Calculated properties

At the hybrid DFT (HSE06) level, La4 O4 Sb3 in C2 shows a near-Fermi-level density of states (DOS, window half-width ≈ 0.4 eV) of 0.134 states/eV per atom.
At the DFT (r2SCAN) level, Y2CoNi3Ga4 in P-4m2 shows a near-Fermi-level density of states (DOS, window half-width ≈ 0.4 eV) of 0.641 states/eV per atom.
At the hybrid DFT (HSE06) level, gold incorporated on the silver sublattice in Ag1 Pd2 W1 in P4/mmm (12.5% Au) shows a near-Fermi-level density of states (DOS, window half-width ≈ 0.4 eV) of 0.415 states/eV per atom.
According to SCAN+rVV10, Ag1 Pt1 Sc1 in P4/nmm has a near-Fermi-level density of states (DOS, window half-width ≈ 0.4 eV) of 0.488 states/eV per atom.
At the TM level, neutral copper on the iridium site in Ag1 Cu6 Ir1 in P4/mmm (32-atom cell) shows a near-Fermi-level density of states (DOS, window half-width ≈ 0.4 eV) of 0.503 states/eV per atom.
At the HISS level, lead incorporated on the silver sublattice in Ag4 Sc1 in I4/m (25% Pb) (remark: doubtful: the average over energy may be far from the value at the Fermi level itself, and can even change the other way) shows a near-Fermi-level density of states (DOS, window half-width ≈ 0.4 eV) of 0.248 states/eV per atom.
According to vdW-DF2, chromium incorporated on the yttrium sublattice in orthorhombic yttrium nickelate (1 in 8) (remark: doubtful: the cells may differ in a second way, such as a distortion that only some of them made, so their differences needn't come from the stated change) has a near-Fermi-level density of states (DOS, window half-width ≈ 0.4 eV) of 0.256 states/eV per atom and a DOS spin polarization near EF of 16.94 %.
According to DFT (r2SCAN), a neutral vacant aluminum site (next to 6 Al and 6 Ti) in Al2 Ti1 in I41/amd (24-atom cell) has a near-Fermi-level density of states (DOS, window half-width ≈ 0.4 eV) of 0.474 states/eV per atom.